DFT results

Rb2CaUSe4 (space group P2/m) by HSE => calculated E_g (direct) 2.51 eV
stannite Cu2MnGeTe4 by HSE => calculated E_g (direct) 0.85 eV
Sr6CaSn(BO3)6 (space group R-3) by GW (G0W0 from r²SCAN) => calculated E_g (direct) 7.15 eV, Z(VBM) 0.79, QP renormalization factor Z_CBM 0.85, calculated SOC-corrected band gap 7.08 eV, calculated spin-orbit-corrected direct band-gap energy 7.16 eV
SrFePuO5 (space group No. 15) by r²SCAN+U => calculated E_g (direct) 1.17 eV, calculated SOC-corrected band gap 1.16 eV
La2TiVS6 (space group No. 14) by HSE => calculated E_g (direct) 1.34 eV
C6H18Cl4CoN2 (space group No. 2) by HSE => calculated E_g (direct) 4.77 eV
Rb2ZrTeS2 (space group Cmcm) by HSE => calculated E_g (direct) 1.96 eV, calculated SOC-corrected band gap 1.91 eV, calculated spin-orbit-corrected direct band-gap energy 1.91 eV
Li4AlNbO6 (space group No. 5) by HSE => calculated E_g (direct) 5.43 eV, calculated SOC-corrected band gap 5.35 eV
Ag5AsSe4Cl2 (space group Amm2) by HSE => calculated E_g (direct) 1.47 eV, calculated SOC-corrected band gap 1.41 eV
BiMgAtO6 (space group No. 149) by r²SCAN => calculated E_g (direct) 0.61 eV, calculated SOC-corrected band gap 0.38 eV, calculated spin-orbit-corrected direct band-gap energy 0.44 eV
Li3SrP2 (space group No. 12) by r²SCAN => calculated E_g (direct) 1.05 eV
C7H5ONS (space group No. 4) by r²SCAN+rVV10 => calculated E_g (direct) 3.60 eV
NaCrTiO4 (space group No. 74) by HSE => calculated E_g (direct) 3.48 eV
C18H17BrO4 (space group P-1) by HSE => calculated E_g (direct) 2.89 eV, calculated SOC-corrected band gap 2.81 eV
Gd2NBr3 (space group No. 2) by HSE => calculated E_g (direct) 4.26 eV
AmOF (space group R-3m) by HSE => calculated E_g (direct) 3.52 eV
TlPdGaF6 (space group P312) by HSE => calculated E_g (direct) 3.80 eV
trirhenium nonachloride (space group No. 166) by HSE => calculated E_g (direct) 1.56 eV, calculated SOC-corrected band gap 1.47 eV, calculated spin-orbit-corrected direct band-gap energy 1.47 eV
Ba3WN4 (space group No. 61) by HSE => calculated E_g (direct) 2.93 eV, calculated SOC-corrected band gap 2.92 eV, calculated spin-orbit-corrected direct band-gap energy 2.92 eV
Ca2Ga2GeO7 (space group P21) by HSE => calculated E_g (direct) 5.09 eV, calculated SOC-corrected band gap 4.99 eV
Li8N2Se (space group No. 109) by HSE => calculated E_g (direct) 3.00 eV, calculated SOC-corrected band gap 2.99 eV
Na4WO5 (space group No. 2) by r²SCAN => calculated E_g (direct) 3.95 eV, calculated SOC-corrected band gap 3.85 eV
K2Mg2(SO4)3 (space group P213) by HSE => calculated E_g (direct) 7.71 eV, calculated SOC-corrected band gap 7.69 eV
C7H6CoN4 (space group No. 15) by HSE => calculated E_g (direct) 4.13 eV